Computed values

## Y2As4O9 [P-1, No. 2]
r²SCAN results
K/μ: 1.42
P-wave velocity VP: 4.16 km/s
shear wave velocity: 2.51 km/s
vm: 2.77 km/s
ΘD: 337 K
minimum lattice thermal conductivity κ_min: 0.85 W m-1 K-1

## NiScGaO4 [Imma, No. 74]
r²SCAN+U results
K/μ: 2.30
P-wave velocity VP: 7.68 km/s
shear wave velocity: 4.03 km/s
vm: 4.51 km/s
ΘD: 607 K
minimum lattice thermal conductivity κ_min: 1.8 W m-1 K-1